DFT results

| Formula | Space group | Functional | Remark | Result |
|---|---|---|---|---|
| MgLaNi2P2 | P-3m1 | DFT-PBEsol | - | DOS near E$_{F}$ (about ±0.2 eV) 0.478 states/eV per atom |
| Ni2AgAl | Fmmm | EAM (force field) | doubtful: it relaxed to a cell whose proportions differ from the given one's by over 8% | maximum zone-centre vibrational frequency of the computational cell 300.9 cm-1 |
| Hg$_{2}$SnGeP$_{4}$ | I$\bar{4}$, No. 82 | DFT (LDA) | - | ΔH$_{f}$ 0.01 eV atom⁻¹ |
| AlCoRhNi | Pmmm, No. 47 | PET-OMat-S (machine-learned potential) | doubtful: the cell and its end members may not have kept one structure | enthalpy of mixing ΔH$_{mix}$ from the P4/mmm end members AlCo$_{2}$Ni and AlRh$_{2}$Ni 32.58 meV per atom |